Calculations on the H–C complex (Hᵢ–C_Si) in diamond cubic Si (charge 0, spin 1/2, about C3v symmetry, nucleus: Si with 1 H at 2.14 Å and 3 Si at 2.31 Å, with the most spin) with HSE06 (remark: the isotropic part lacks core polarization) yield a ²⁹Si Fermi contact term of -119 MHz and a b(²⁹Si) (A∥ = a + 2b) of -62.2 MHz.